First-principles data

PET-MAD-S 1.6 (machine-learned potential) predicts that Ba2CuO3 (Immm) (-1% uniaxial strain along [001]) has an atomic volume of 16.9 Å³/atom.
r2SCAN meta-GGA gives LiGeN (P6_3mc) an atomic volume of 12.0 Å³/atom.
vdW-DF3-opt1 gives ordered Sn0.125Si0.875 (R3) a calculated bandgap of 0.00 eV.
DFT (PBEsol) predicts that AgZnVSO3 (P1) has a static ε_r of 9.7.